Computed values

When Mn3Co4Pt3 in P3m1 is calculated with PBEsol+DMFT, the largest screened d-shell local moment in the paramagnetic phase is 1.348 Bohr magnetons, the largest instantaneous d-shell magnetic moment is 2.381 Bohr magnetons and the quasiparticle mass enhancement 1/Z is 2.442. When Pd3Ti3Ge2Si in Imm2 is calculated with PBEsol+DMFT, the largest screened d-shell local moment in the paramagnetic phase is 0.042 Bohr magnetons and the largest instantaneous d-shell magnetic moment is 1.606 Bohr magnetons. We ran PBEsol+DMFT on W2Mo2CrN5 in P3m1 (P3m1 order with 4% unlike pairs) and found that its largest screened d-shell local moment in the paramagnetic phase is 1.406 Bohr magnetons, its largest instantaneous d-shell magnetic moment is 2.389 Bohr magnetons and its quasiparticle mass enhancement 1/Z is 1.495. When Nb3Si5C8 in P3m1 is calculated with PBEsol+DMFT, the largest screened d-shell local moment in the paramagnetic phase is 0.107 Bohr magnetons, the largest instantaneous d-shell magnetic moment is 1.632 Bohr magnetons and the quasiparticle mass enhancement 1/Z is 1.067.